DFT results

r²SCAN+U predicts that trigonal Ti<sub>2</sub>OF<sub>5</sub> (space group No. 154) has an average partial charge on titanium by Bader partitioning of 2.37 e, an average partial charge on oxygen by Bader partitioning of -1.05 e and an average partial charge on fluorine by Bader partitioning of -0.74 e.

r²SCAN predicts that orthorhombic Zn<sub>2</sub>(SeO<sub>3</sub>)F<sub>2</sub> (space group No. 62) has an average partial charge on zinc by Bader partitioning of 1.47 e, an average partial charge on selenium by Bader partitioning of 2.12 e, an average partial charge on oxygen by Bader partitioning of -1.16 e and an average partial charge on fluorine by Bader partitioning of -0.79 e.

r²SCAN gives orthorhombic TiFeNiIr intermetallic (space group No. 47) an average partial charge on titanium by Bader partitioning of 1.48 e, an average partial charge on iron by Bader partitioning of 0.24 e, an average partial charge on nickel by Bader partitioning of -0.38 e and an average partial charge on iridium by Bader partitioning of -1.34 e.

r²SCAN gives PdCuZn3 (space group Pnma) an average partial charge on palladium by Bader partitioning of -0.63 e, an average partial charge on copper by Bader partitioning of -0.12 e and an average partial charge on zinc by Bader partitioning of 0.25 e.